Simulation summary

In the lab, SiC (6H, P63mc) shows a band gap of 3.03 eV.
Task: estimate the hybrid DFT (HSE06) result for SiC (P-4m2).
Answer: calculated E_gap 0.00 eV

Q: What does r2SCAN-L give for Nb2 Ta1 W6 (C2/m, No. 12)?
A: The calculated E_gap is 0.00 eV.

Task: estimate the HISS result for Fe2 Ni2 Pt3 (Imm2, No. 44) (at 15 gigapascals).
Answer: calculated E_gap 0.00 eV

Q: What does DFT (PBEsol) give for Cd2 O8 Si1 Sn2 (C2/m, No. 12) (at 2.5 gigapascals)?
A: The calculated E_gap is 1.06 eV.

Task: estimate the r2SCAN+rVV10 result for Mo1 S6 Sn1 V1 (P3m1, No. 156) (at 3 gigapascals).
Answer: calculated E_gap 0.00 eV

Q: What does DFT (PBEsol) give for Ga1 Li2 Rh1 (F-43m, No. 216) (+2.4% biaxial strain parallel to (001))?
A: The calculated E_gap is 0.00 eV.

Task: estimate the vdW-DF-cx result for Tl4CdHgSi2Se8 (P-42m) (on the lattice of Tl4CdHgSi2Te8).
Answer: calculated E_gap 0.99 eV

Task: estimate the mBEEF result for O6 Pb1 Te1 Ti1 (P-6c2, No. 188).
Answer: calculated E_gap 2.05 eV

Task: estimate the rev-vdW-DF2 result for fluorine (I4/m, No. 87).
Answer: calculated E_gap 2.61 eV

Task: estimate the HISS result for Cr1 F6 Ga1 In1 (C2, No. 5).
Answer: calculated E_gap 4.57 eV

Q: What does hybrid DFT (HSE06) give for Ag1 Mo3 (Pm-3n, No. 223)?
A: The calculated E_gap is 0.00 eV.

Q: What does DFT (r2SCAN) give for half-Heusler ZrPdPb?
A: The calculated E_gap is 0.44 eV.